Computed values

At the PBEsol level, Li₃NbO₄ in I4/mmm, No. 139 (under 3 GPa) (remark: without LO-TO splitting) shows an ω_max(Γ) of 692 cm⁻¹.
According to r2SCAN+D4, LuSeH in P6̄m2, No. 187 has a V/N of 15 Å³ per atom.
At the r2SCAN+D3(BJ)-ATM level, Rb₄AgH₅ in R3̄m, No. 166 shows a computed band gap of 1.4 eV.
According to r2SCAN, Ga₄AsSb₃ in Pmm2, No. 25 has an E_f of -0.3 eV per atom.
According to PET-OMAD-S (machine-learned potential), LaCuGa₆ in P4/mmm, No. 123 (remark: without LO-TO splitting) has an ω_max(Γ) of 255 cm⁻¹.
According to HSE06+D3(BJ), HfSn₃SSe₇ in P3m1, No. 156 has an electron effective mass m* of 0.40 mₑ.
According to r2SCAN, Ba₂SnTe₃ in P3̄m1, No. 164 (remark: without LO-TO splitting) has an ω_max(Γ) of 127 cm⁻¹.
At the LDA level, AgScGeO₄ in I4̄, No. 82 shows a computed minimum direct band gap of 2.169 eV.
At the PET-OMAD-S (machine-learned potential) level, SrMgCd₂Zn₂ in P3̄m1, No. 164 (remark: without LO-TO splitting) shows an ω_max(Γ) of 190 cm⁻¹.
At the r2SCAN level, hexagonal Pd2Ge in P-62m (+2% biaxial strain in the (0001) plane) shows a V/N of 15 Å³ per atom.
According to MACE-MPA-0 (machine-learned potential), Ag₂InGaSeTe₃ in P1, No. 1 has a V/N of 32 Å³ per atom.
At the PET-MAD-S 1.6 (machine-learned potential) level, Sr₃AgPd₂Zn₃Ga₃ in Cm, No. 8 shows an incompressibility of 54 GPa.
According to HISS, Co₂PtNiAl₂ in P4̄m2, No. 115 has a DOS near E_F (about ±0.4 eV) of 0.326 states/eV per atom.
According to SevenNet-0 (machine-learned potential), beta-Li₃Sb (remark: without LO-TO splitting) has an ω_max(Γ) of 293 cm⁻¹.
According to r2SCAN+SOC, In2GaAsBi2 in I-4m2 has a DOS near E_F (about ±0.2 eV) of 0.080 states/eV per atom.
According to HISS, Cu₄Si in Im3̄m, No. 229 has a V/N of 15 Å³ per atom.
According to MACE-MPA-0 (machine-learned potential), Mn3Pb in P63/mmc has an incompressibility of 14 GPa.
According to r2SCAN, YZnGa in P6₃mc, No. 186 (under 4 GPa) (remark: without LO-TO splitting) has an ω_max(Γ) of 231 cm⁻¹.
At the r2SCAN+D3(BJ) level, TiZrPtS₆ in P3m1, No. 156 shows an E_f of -1.3 eV per atom.
At the r2SCAN level, YHfAl in P4/nmm, No. 129 shows a basal-plane resistivity due to electron-phonon scattering at 300 K of 70.34 micro-ohm cm, a ρ_c (phonon-limited, 300 K) of 95.09 micro-ohm cm, an electron-phonon coupling constant λ of 0.540 and an electronic mean free path ℓ at 300 K of 2.984 nm.
At the r2SCAN level, TiZrZn₂ in Fm3̄m, No. 225 (lattice parameters set to HfZrZn₂ values) shows an average nearest-neighbour interatomic distance of 2.859 Å and an average Ti-site bond length (8 nearest neighbors) of 2.859 Å.
At the PBEsol level, LiHfIrPb in F4̄3m, No. 216 shows a directional harmonic mean hole mass ⟨1/m_h*⟩⁻¹ of 0.585 mₑ, a Hill shear modulus of 63.37 GPa, an isotropic Young's modulus in the Voigt–Reuss–Hill (VRH) scheme of 165.7 GPa, an elastic tensor component C11 of 195.7 GPa and an elastic tensor component C12 of 116.9 GPa.
According to rVV10, Hf₂SnSSe₅ in P3m1, No. 156 has a V/N of 26 Å³ per atom.
According to MS1, Hg₂SnGeAs₄ in I4̄2m, No. 121 has a DOS near E_F (about ±0.4 eV) of 0.171 states/eV per atom.